{"compound": "monoclinic IrNiGe2", "space_group": "P21/m", "system": "(010) face, slab thickness = 7.2 Å", "method": "DFT-PBE", "electron work function [eV]": 4.7}
{"compound": "tetragonal CuO", "space_group": "P42/mmc", "system": "(101) face, slab thickness = 5.1 Å", "expt.": "CuO (C2/c): work function 5.34 eV (photoelectric threshold of semiconductor, surface possibly not fully clean)", "method": "RPBE", "electron work function [eV]": 5.4}
{"compound": "monoclinic Co2AgCu", "space_group": "Cm", "system": "(010) face, slab thickness = 6.5 Å", "method": "DFT-PBEsol", "electron work function [eV]": 4.5}
{"compound": "hexagonal WCr2P3", "space_group": "P-6m2", "system": "(11-20) face, slab thickness = 6.2 Å", "method": "DFT-PBE", "remark": "doubtful", "electron work function [eV]": 4.6}
{"compound": "nickeline (NiAs)", "space_group": "P63/mmc", "system": "(10-10) face, slab thickness = 15.6 Å", "method": "DFT-PBEsol", "electron work function [eV]": 4.9}
{"compound": "monoclinic HfVS4", "space_group": "C2/m", "system": "freestanding sheet, 1-layer", "method": "DFT-PBEsol", "electron work function [eV]": 5.9}
{"compound": "YNbPd", "system": "(110)-oriented film, thickness ≈ 9 Å, Au substituted for the outermost Pd", "method": "DFT-PBEsol", "electron work function [eV]": 3.4}
{"compound": "orthorhombic Ca2AgSi", "space_group": "Amm2", "system": "(010) face, slab thickness = 5.9 Å", "method": "DFT-PBE", "electron work function [eV]": 3.0}
{"compound": "hexagonal Ni2SbTe2", "space_group": "P63/mmc", "system": "freestanding sheet, number of layers: 2", "method": "r²SCAN+rVV10", "electron work function [eV]": 4.9}
{"compound": "monoclinic Ru2GeSi", "space_group": "P21", "system": "(001) face, slab thickness = 14.5 Å", "method": "DFT-PBE", "electron work function [eV]": 4.5}
{"compound": "Y2Sc3N5", "space_group": "C2/m", "system": "(100) surface, 4.7 Å film", "method": "DFT-PBEsol", "electron work function [eV]": 3.2}
{"compound": "rhombohedral CoCu", "space_group": "R-3m", "system": "(11-20) face, slab thickness = 5.0 Å", "method": "DFT-PBE", "electron work function [eV]": 4.4}